compound & symmetry & system & method & result \\
\hline
GaAl$_7$As$_4$Sb$_4$ & Cm & - & PBEsol & calculated largest spacing between adjacent energy levels near the Fermi level 0.427 eV; calculated energy separation between the highest filled and lowest empty states 0.427 eV \\
HfZrCN & P4/mmm & neutral point defect V$_{\mathrm{N}}$, supercell of 32 atoms & optB86b-vdW & density of states N(E) averaged over approximately E$_F$ ± 0.4 eV 0.246 states/eV per atom \\
SnSSe & P3m1 & neutral S vacancy (site 2 of 2), 24-atom cell, from the pure elements & revPBE+D3(BJ) & defect formation enthalpy ΔH$_f$ 1.9 eV \\
Bi$_2$TaSbO$_8$ & Immm & - & MACE-MPA-0 (machine-learned potential) & volume per atom 15 Å³ per atom \\